Calculated properties

With r²SCAN+rVV10, we obtain for Ca6Sb3O2 (I4/mmm) a plasma energy ħω_p of 2.23 eV, an rms Fermi velocity ⟨v_F²⟩^(1/2) of 3.20 ×10⁵ m/s, a bulk resistivity × electron mean free path of 34.6 ×10⁻¹⁶ Ω m², a plasma frequency along the direction where it is lowest of 1.66 eV, a maximum plasma energy ħω_p of 2.47 eV and a resistivity–mean free path product along the best axis of 27.7 ×10⁻¹⁶ Ω m².
With r²SCAN, we obtain for Sc5HfRh6 (Cmmm) an interband part of Im ε(ω) at a photon energy of 0.5 eV of 54, an interband part of Im ε(ω) at a photon energy of 0.75 eV of 34, an interband part of Im ε(ω) at a photon energy of 1 eV of 29, an interband part of Im ε(ω) at a photon energy of 1.25 eV of 22, an interband part of Im ε(ω) at a photon energy of 1.5 eV of 16 and an interband part of Im ε(ω) at a photon energy of 2 eV of 10.
With r²SCAN, we obtain for La3Ga2AlO9 (P-3m1) an unsigned quadrupole coupling constant (QCC) of Al of 0.216 MHz and a frequency of the uppermost Al NQR line of 0.065 MHz.
Calculations on eta-Mo3Fe3N (Fd-3m) with r²SCAN yield a shortest Mo–N distance of 2.11 Å and a shortest Fe–Fe bond length of 2.41 Å.
Calculations on Tl3Au2Br7 (I4/mmm) with r²SCAN+rVV10 yield a Tl 6s partial density of states at the Fermi level per eV per Tl atom of 0.004, a Tl 6p partial density of states at the Fermi level per eV per Tl atom of 0.005, an Au 5d partial density of states at the Fermi level per eV per Au atom of 0.25 and a Br 4p partial density of states at the Fermi level per eV per Br atom of 0.12.
Calculations on Pb2CoNpO8 (Cmmm) with r²SCAN+U yield a magnitude of the Co spin magnetic moment with spin-orbit coupling of 2.61 μ_B and a magnitude of the Np spin magnetic moment with spin-orbit coupling of 0.96 μ_B.
With r²SCAN, we obtain for Ca3Al3TaSi2O14 (P321) a m_e* (∥ ab) of 35 m_e and an electron mass parallel to the c-axis of 1.1 m_e.
Calculations on Sr3Cu2In7 (R-3m) with r²SCAN yield a Cu 3d electron count per atom (filled states) of 9.8, a centroid of the occupied Cu 3d PDOS (E_F = 0) of -3.07 eV, an In 5s electron count per atom (filled states) of 1.2, a centroid of the occupied In 5s PDOS (E_F = 0) of -5.47 eV, an In 5p electron count per atom (filled states) of 2.5 and a centroid of the occupied In 5p PDOS (E_F = 0) of -2.67 eV.
With r²SCAN+rVV10, we obtain for K2RuBr6 (C2/m) an average Bader volume of K of 21.9 Å3, an average Bader volume of Ru of 13.9 Å3 and an average Bader volume of Br of 34.5 Å3.
With r²SCAN, we obtain for LaRhIn (P-62m) a R(450 nm) of 54 %, a R(550 nm) of 53 %, a R(633 nm) of 51 % and a R(650 nm) of 49 %.
With r²SCAN, we obtain for Ti2Ga (P6_3/mmc) an interband part of Im ε(ω) at a photon energy of 3 eV of 16 and an interband part of Im ε(ω) at a photon energy of 5 eV of 7.2.
With r²SCAN, we obtain for ScMnPd6 (P4/mmm) an unsigned quadrupole coupling constant (QCC) of Mn of 0.727 MHz and a frequency of the uppermost Mn NQR line of 0.218 MHz.